Calculated properties

crystal, symmetry, case, theory, result
LaYS2I2, P2/c, -, r2SCAN+rVV10, ΔHf -2.1 eV atom⁻¹
Cs2KAuF6, P4/m, -, r2SCAN+rVV10, density 5.16 g/cc; energy relative to competing phases 11 meV per atom; cohesive energy of the solid 3.52 eV atom⁻¹
Au2InBi2, P63mc, no spin, r2SCAN, K0 75 GPa
Sc2ZrFe6, "I4_1/amd, tetragonal", -, r2SCAN, magnetization M 1.1 μB/atom